When a fluorine-for-tellurium substitution (FTe) in rhombohedral In1 Te1 in R3m, no. 160 (site 3a at 0 0 0.49) is calculated with r²SCAN+rVV10 with HSE06 band edges, the transition level above valence band (+1/-1) is 0.26 eV and the transition level below conduction band (+1/-1) is 0.75 eV.
When a configurationally random alloy of Cd0.875Rh0.125Se in P6_3mc, no. 186 is calculated with HSE06 hybrid DFT, the theoretical band gap is 0.8 eV.